Calculated properties

ordered W0.75Mo0.25S2 (Imm2), -2% equibiaxial strain in (010) / r2SCAN+D3(BJ) / longest W bond length in the first coordination shell 2.392 Å / strain perpendicular to the (010) plane 0.762 %
VWB4 (Pmmm), -1% uniaxial strain along [100] / r²SCAN / longest W bond length in the first coordination shell 2.368 Å / avg. transverse strain ε_T 0.247 %
ordered Mo0.5W0.5Ge2 (Cmmm), at 12 GPa / r²SCAN / longest W bond length in the first coordination shell 2.710 Å / (V − V_0)/V_0 -5.562 %
WMo11 (Immm) / r²SCAN / longest W bond length in the first coordination shell 2.735 Å
WMo3VC5 (Amm2) / r²SCAN / longest W bond length in the first coordination shell 2.187 Å
V2W2Mo3 (C2/m), -0.75% biaxial strain in the (001) plane / r²SCAN / longest W bond length in the first coordination shell 2.736 Å / strain perpendicular to the (001) plane 0.661 %
Ta-W compound Ta3W (Immm) / r²SCAN / longest W bond length in the first coordination shell 2.829 Å
W-Ru-Co compound W2RuCo5 (Amm2), [010] axis strained uniaxially by -3% / r²SCAN / longest W bond length in the first coordination shell 2.640 Å / avg. transverse strain ε_T 0.806 %
ordered W0.6Mo0.4 (Fmmm), [001] axis strained uniaxially by +0.75% / r²SCAN / longest W bond length in the first coordination shell 2.751 Å / avg. transverse strain ε_T -0.224 %
Ta2NbW8 (C2/m), at 1.5 GPa / r²SCAN / longest W bond length in the first coordination shell 2.792 Å / (V − V_0)/V_0 -0.519 %
Ti-W-Mo-Co compound TiWMoCo (Imm2), [010] axis strained uniaxially by +1% / PBEsol / longest W bond length in the first coordination shell 3.111 Å / avg. transverse strain ε_T -0.330 %
W-Pt-Co compound WPt2Co (Cmcm), at 6 GPa / PBEsol / longest W bond length in the first coordination shell 2.783 Å / (V − V_0)/V_0 -1.864 %
ordered W0.75Mo0.25O3 (Pmm2), at 8 GPa / r²SCAN / longest W bond length in the first coordination shell 1.882 Å / (V − V_0)/V_0 -4.307 %
Nb3Zr2W3 (Immm) / r²SCAN / longest W bond length in the first coordination shell 3.538 Å
ordered W0.75Mo0.25SeTe (Pm), +1.5% equibiaxial strain in (001) / r2SCAN+D3(BJ) / longest W bond length in the first coordination shell 2.936 Å / strain perpendicular to the (001) plane -1.566 %
tungsten boride (W2B3) (Imm2), +1% equibiaxial strain in (100) / r²SCAN / longest W bond length in the first coordination shell 2.430 Å / strain perpendicular to the (100) plane -0.525 %
double perovskite tricalcium tungstate, [100] axis strained uniaxially by +2.4% / r²SCAN / longest W bond length in the first coordination shell 1.943 Å / avg. transverse strain ε_T -0.659 %
ordered ZrMo1.5W0.5O8 (P1), +0.5% equibiaxial strain in (001) / r²SCAN / longest W bond length in the first coordination shell 2.054 Å / strain perpendicular to the (001) plane -0.355 %
WIrO4 (Cmmm), -0.5% biaxial strain in the (100) plane / r²SCAN / longest W bond length in the first coordination shell 2.006 Å / strain perpendicular to the (100) plane 0.274 %
chromium tungsten nitride (CrWN2) (Pmm2) / r²SCAN / longest W bond length in the first coordination shell 2.139 Å
W-Cu compound WCu5 (Amm2), -4.5% equibiaxial strain in (100) / r²SCAN / longest W bond length in the first coordination shell 2.646 Å / strain perpendicular to the (100) plane 3.712 %
WTiSi2 (Pmn21) / r²SCAN / longest W bond length in the first coordination shell 2.561 Å
β-tungsten monoboride (Cmcm), [010] axis strained uniaxially by -0.8% / r²SCAN / longest W bond length in the first coordination shell 2.459 Å / avg. transverse strain ε_T 0.264 %
tungsten nickel silicide (WNi2Si3) (Pmc2_1), +0.75% equibiaxial strain in (100) / r²SCAN / longest W bond length in the first coordination shell 2.881 Å / strain perpendicular to the (100) plane -0.651 %
strontium lanthanum tungsten oxide (Sr2LaWO6) (C2/m), -1% equibiaxial strain in (001) / r²SCAN / longest W bond length in the first coordination shell 1.973 Å / strain perpendicular to the (001) plane 1.128 %
WGeO4 (Pnna), -2% equibiaxial strain in (001) / r²SCAN / longest W bond length in the first coordination shell 2.077 Å / strain perpendicular to the (001) plane 1.556 %
Nb-V-W compound NbV2W9 (Immm) / r²SCAN / longest W bond length in the first coordination shell 3.207 Å
hafnium tungsten nitride (Hf2W2N3) (Imm2), -1% equibiaxial strain in (010) / r²SCAN / longest W bond length in the first coordination shell 2.295 Å / strain perpendicular to the (010) plane 0.482 %
Cr2W5 (C2/m), +2.4% biaxial strain in the (010) plane / r²SCAN / longest W bond length in the first coordination shell 3.219 Å / strain perpendicular to the (010) plane -1.636 %
W3Mo4 (Fmm2), +0.8% uniaxial strain along [001] / r²SCAN / longest W bond length in the first coordination shell 2.756 Å / avg. transverse strain ε_T -0.239 %
MoW6 (C2/m), at 3 GPa / r²SCAN / longest W bond length in the first coordination shell 2.742 Å / (V − V_0)/V_0 -0.933 %
ruthenium tungsten molybdenum oxide (RuWMoO8) (Cm), +0.75% equibiaxial strain in (100) / PBEsol / longest W bond length in the first coordination shell 2.076 Å / strain perpendicular to the (100) plane -0.426 %